{"compound": "GaAlAsP", "space_group": "R3m", "method": "AFQMC on cohesion (against r²SCAN)", "correction by AFQMC to the cohesive energy [eV per atom]": 0.09}
{"compound": "Ta₂Te₃", "space_group": "C2/m", "method": "optB86b-vdW", "energy of formation [eV per atom]": -0.34}
{"compound": "cubic perovskite rubidium germanium iodide", "method": "r²SCAN", "energy of formation [eV per atom]": -0.86}
{"compound": "TlSmS₂", "space_group": "R-3m", "method": "r²SCAN+rVV10", "energy of formation [eV per atom]": -1.71}
{"compound": "Nb₂S", "space_group": "P4/nmm", "method": "r²SCAN", "calculated band gap [eV]": 0.00}
{"compound": "NaAg₃O₂", "space_group": "Ibam", "method": "r²SCAN", "shear modulus [GPa]": 16, "Young's modulus [GPa]": 44}
{"compound": "spinel cadmium indate", "method": "HSE", "calculated least direct gap [eV]": 2.65}
{"compound": "MnFe₃Ga", "space_group": "P2₁/m", "method": "r²SCAN", "bulk modulus [GPa]": 132}